Simulation summary

Task: estimate the r²SCAN+rVV10 result for the reaction B-N + H2S → B-SH + H-N of one molecule with one B-N bond in amorphous sp²-BN (one typical bond, r = 1.46 Å, θ(B–N–B) = 121°/129° to it, nearest neighbors of attacked B: 3 N, of leaving N: 3 B) (remark: this method missed its lab check on reaction energies; the glass is a bond-switching model).
Answer: energy of the product minus that of the free molecule plus the empty glass 0.34 eV

Task: estimate the PBE0-D3(BJ)//ωB97X-D3(BJ) result for the gas-phase dissociative electron attachment e⁻ + AsMe2(NHtBu) → AsMe2 + NHtBu⁻ (remark: not checked against measurements).
Answer: E$_{th}$ (thermochemical, 0 K) 2.00 eV